crystal; symmetry; theory; R(450 nm) [%]; R(550 nm) [%]; R(633 nm) [%]; R(650 nm) [%]
nickel gold tin antimonide (Ni2AuSn2Sb2); R-3m; DFT (r2SCAN); 61; 63; 64; 64
calcium aluminum silicide (Ca3Al4Si2); C2/m; DFT (r2SCAN); 43; 46; 45; 45
Ta4Ir5 intermetallic; I4/mmm; DFT (r2SCAN); 54; 55; 54; 53
manganese cobalt arsenide (MnCoAs2); P-3m1; DFT (r2SCAN); 47; 52; 56; 55
Sr4AuN2; Cmcm; r2SCAN+rVV10; 33; 32; 36; 35
LaYPd intermetallic; P2_1/c; DFT (r2SCAN); 50; 56; 62; 62
NiRh6Pt intermetallic; P4/mmm; DFT (r2SCAN); 74; 79; 80; 80
Y5IrZn4 intermetallic; P4/mmm; DFT (r2SCAN); 46; 46; 50; 52
ordered Mg1.5Zn0.5In; Ibam; DFT (r2SCAN); 80; 78; 75; 75
Y2MgZn4Al3 intermetallic; P-4m2; DFT (r2SCAN); 52; 57; 58; 57
Sc3Cu4Ga2; C2/m; DFT (r2SCAN); 39; 50; 61; 62
MgIr; C2/m; DFT (r2SCAN); 59; 54; 53; 53
yttrium nickel aluminum silicide (Y3NiAl3Si2); P-62m; DFT (r2SCAN); 49; 50; 49; 50
Nd2Ni2In; P4/mbm; DFT (r2SCAN); 55; 58; 56; 57
LaPt4Al6 intermetallic; P-6m2; DFT (r2SCAN); 47; 54; 58; 59
Cu3Au3Ga intermetallic; P6_3/m; DFT (r2SCAN); 55; 68; 80; 82
YSc2NiCu2Al3; Amm2; DFT (r2SCAN); 52; 50; 53; 53
CaZn4Al2 intermetallic; I4/mmm; DFT (r2SCAN); 75; 74; 73; 73
Ta3Pd2 intermetallic; I4/mmm; DFT (r2SCAN); 52; 50; 53; 53
Mg2Pd3Cu3 intermetallic; Pmmm; DFT (r2SCAN); 58; 64; 65; 65
Zr2InN; P63/mmc; DFT (r2SCAN); 54; 56; 53; 53
Ta6Ru5Rh intermetallic; C2/m; DFT (r2SCAN); 58; 56; 56; 56
La2Pd9Sn4 intermetallic; P-3m1; DFT (r2SCAN); 38; 44; 60; 62
lanthanum actinium thorium phosphide (LaAc2ThP4); P2/m; r2SCAN+rVV10; 29; 31; 32; 31
Pd2ZrGa intermetallic; Fm-3m; DFT (r2SCAN); 37; 39; 37; 37
molybdenum iridium phosphide (MoIrP); Pnma; DFT (r2SCAN); 50; 55; 56; 57
lanthanum gold aluminum silicide (La2Au3Al4Si); P-4m2; DFT (r2SCAN); 54; 53; 51; 51
HfNiIrAl; F-43m; DFT (r2SCAN); 37; 40; 42; 42
Ta5Nb4W intermetallic; P4/mmm; DFT (r2SCAN); 49; 46; 50; 53
NdNi2Al3 intermetallic; P6/mmm; DFT (r2SCAN); 52; 45; 44; 44
Mg3Pt3CuZn2; P-62m; DFT (r2SCAN); 51; 62; 64; 64
Ca4Au3Sn intermetallic; R-3m; DFT (r2SCAN); 42; 68; 74; 75